Calculated properties

According to DFT-r2SCAN, F bound to the N vacancy in titanium nitride (Fm-3m) (F next to 6 Ti and 12 N, including the vacancy's formation, F taken from F2 gas, removed N referred to the pure element) (remark: not checked against measurements) has a solution energy (without zero-point energy) of -0.29 eV and a solution energy (with zero-point energy) of -0.28 eV.

At the PBEsol on r2SCAN geometries level, an added Cu atom in a-Zr41Si11N48 (relaxed from the largest voids, mean over sites) (remark: not checked against measurements; a learned potential made the glass) shows a solution energy (against bulk Cu) of 0.44 eV.